Calculated properties

DFT (PBEsol) gives Cu1 Mo7 N8 (Aem2) (middle pair) (remark: doubtful: the cells may differ in a second way, such as a distortion that only some of them made, so their differences needn't come from the stated change) a density of states N(E) averaged over approximately EF ± 0.4 eV of 0.427 states/eV per atom.
r2SCAN meta-GGA predicts that Sb at the As position (Sb_As) (9-fold site) in As4 Rh6 Sr1 (P-6m2) (1 in 12) has a density of states N(E) averaged over approximately EF ± 0.4 eV of 0.468 states/eV per atom.
DFT (PBEsol) gives a neutral Co vacancy in TaCo2Ni (P4/mmm) (32-atom cell) a density of states N(E) averaged over approximately EF ± 0.4 eV of 0.737 states/eV per atom, a spin polarization near the Fermi level of -27.34 %, a total magnetization of the cell of 4.818 μ_B and a highest spin magnetic moment among all atomic sites of 0.458 μ_B.
r2SCAN meta-GGA gives a neutral W-on-Ta antisite defect (W_Ta) (12-fold site) in Nb1 Ta2 W5 (Pmm2) (32-atom cell) a density of states N(E) averaged over approximately EF ± 0.4 eV of 0.717 states/eV per atom.
r2SCAN meta-GGA predicts that Al1 Ir6 Rh6 Ti3 (Fmm2) has a density of states N(E) averaged over approximately EF ± 0.4 eV of 0.782 states/eV per atom and an E_mix (ref. Ir3Rh3Al2 and Ir3Rh3Ti2, both Pmmm) of -6.182 meV/atom.
optB86b-vdW gives MoNi7 (P-6m2) a density of states N(E) averaged over approximately EF ± 0.4 eV of 1.449 states/eV per atom.
r²SCAN+SOC gives Cu7 Pt5 (C2/m) a density of states N(E) averaged over approximately EF ± 0.4 eV of 0.620 states/eV per atom.
AM05 gives ordered Hf0.5Ti0.5As0.5P0.5 (P63mc) a density of states N(E) averaged over approximately EF ± 0.4 eV of 0.344 states/eV per atom.
rMS-RPBEl gives a neutral Mg-on-Pd antisite defect (Mg_Pd) in Mg2 Pd1 Sc2 (I4/mmm) (25-atom cell) (remark: doubtful: the average over energy may be far from the value at the Fermi level itself, and can even change the other way) a density of states N(E) averaged over approximately EF ± 0.4 eV of 0.738 states/eV per atom.
DFT (PBEsol) gives Au5 Pd7 (C2/m) a density of states N(E) averaged over approximately EF ± 0.4 eV of 1.228 states/eV per atom, a VRH shear modulus G of 44.51 GPa, a Young's modulus (Voigt–Reuss–Hill average) of 123.9 GPa, a Poisson's ratio (Voigt–Reuss–Hill average) of 0.392, a vL (polycrystal) of 4.034 km/s and a transverse elastic wave velocity in the polycrystal of 1.702 km/s.
HSE06 hybrid DFT gives Ge substituting for As (site 1 of 2) in In8N3As5 (I-4m2) (1 in 10) a density of states N(E) averaged over approximately EF ± 0.4 eV of 0.121 states/eV per atom.
DFT (PBEsol) predicts that Mg3 Rh4 Ti1 (R-3m) has a density of states N(E) averaged over approximately EF ± 0.4 eV of 0.403 states/eV per atom.
HSE06 hybrid DFT gives a neutral Al vacancy (site 2 of 4) in TiCoAl4 (Amm2) (36-atom cell) a density of states N(E) averaged over approximately EF ± 0.4 eV of 0.400 states/eV per atom.
r2SCAN meta-GGA gives Pt at the Rh position (Pt_Rh) in Al1 Hf1 Rh4 Zn2 (P4/mmm) (1 in 16) a density of states N(E) averaged over approximately EF ± 0.4 eV of 0.203 states/eV per atom.
r2SCAN meta-GGA predicts that Sn5 Te6 (C2/m) has a density of states N(E) averaged over approximately EF ± 0.4 eV of 0.478 states/eV per atom.
r2SCAN meta-GGA gives Zn substituting for Ga (site 1 of 3) in Ga3AlP2Sb2 (R3m) (1 in 12) a density of states N(E) averaged over approximately EF ± 0.4 eV of 0.103 states/eV per atom.
MS-PBEl predicts that Ti3Mo2Pt (Cmmm) has a density of states N(E) averaged over approximately EF ± 0.4 eV of 0.819 states/eV per atom.
r2SCAN meta-GGA gives Pd at the Co position (Pd_Co) in Co1 Ir1 Mn6 (P-6m2) (1 in 6) a density of states N(E) averaged over approximately EF ± 0.4 eV of 1.028 states/eV per atom.
DFT-LDA predicts that Bi substituting for Te in Pt3TeSSe4 (P3m1) (1 in 4) has a density of states N(E) averaged over approximately EF ± 0.4 eV of 0.276 states/eV per atom.
r2SCAN meta-GGA predicts that a neutral Ag vacancy (V_Ag) in Ag1 Cu2 (Fd-3m) (24-atom cell) has a density of states N(E) averaged over approximately EF ± 0.4 eV of 0.293 states/eV per atom.
optPBE-vdW gives Ag1 In1 Sr6 (Fmmm) a density of states N(E) averaged over approximately EF ± 0.4 eV of 0.991 states/eV per atom.
HSE12 gives a neutral Ca vacancy (V_Ca) (next to 9 Ca and 3 Mg) in Ca5 Mg1 (P-62m) (36-atom cell) a density of states N(E) averaged over approximately EF ± 0.4 eV of 0.746 states/eV per atom.
DFT (PBEsol) gives Fe at the vanadium position (Fe_V) (site 3 of 5) in Ru1 V11 (C2/m) (1 in 22) a density of states N(E) averaged over approximately EF ± 0.4 eV of 1.175 states/eV per atom.
SOGGA predicts that Au5 In1 Sb2 (P21/m) has a density of states N(E) averaged over approximately EF ± 0.4 eV of 0.363 states/eV per atom.